Al3BN2P2 (P3m1), neutral H interstitial, 32-atom cell / GGA-PBEsol / density of states within about 0.4 eV of the Fermi level 0.053 states/eV per atom
HfNbMn2 (P4/mmm), Zr substituting for Nb, 1 in 8 / r²SCAN+rVV10 / density of states within about 0.4 eV of the Fermi level 0.784 states/eV per atom / spin polarisation near the Fermi level -56.28 % / largest spin moment on one atom 0.726 μB
GeSiSn6Sr8 (Fmm2) / MACE-MPA-0 (machine-learned potential) / bulk modulus 35 GPa
CoCrNb (Amm2), neutral vacancy on the chromium sublattice (V_Cr) (site 2 of 3), 36-atom simulation cell, with respect to the elemental phases / PET-OMat-S (machine-learned potential) / defect formation energy 1.6 eV
L12 Rh3Ta, substitutional niobium on the rhodium site (Nb_Rh), substituted fraction x = 1/24 / HSE / density of states within about 0.4 eV of the Fermi level 0.412 states/eV per atom
SrLa3Ti4O12 (Pmm2), F substituting for O (site 2 of 6), 1 in 24 / r²SCAN / lattice constant a 5.565 Å / lattice constant b 7.857 Å / lattice constant c 5.602 Å / mean distance from the doped site to its 2 nearest neighbours 2.122 Å / change in volume per atom 0.770 %
(001) CoSiZr surface (Pnma), 10.6 Å thick film / LDA (remark: doubtful: it includes the strain energy of another functional's geometry) / surface energy 2.9 J/m2
Sb4Y2Zn (P-4m2) / LDA / density of states within about 0.4 eV of the Fermi level 0.310 states/eV per atom
Cd2CsKLi2O4 (Cm) / BLYP / energy of formation -1.5 eV/atom
LaYInGa (P4mm), neutral Y vacancy, 32-atom cell / LDA / density of states within about 0.4 eV of the Fermi level 0.668 states/eV per atom
Ga9Sc2Ti (P4/mmm), neutral vacancy on the gallium sublattice (V_Ga) (site 1 of 4), 24-atom simulation cell, with respect to the elemental phases / HSE (remark: doubtful: it includes the strain energy of another functional's geometry) / defect formation energy 0.3 eV
(010) Al3As5In2 surface (Cm), 4.1 Å thick film / GGA-PBEsol / ionization energy 5.4 eV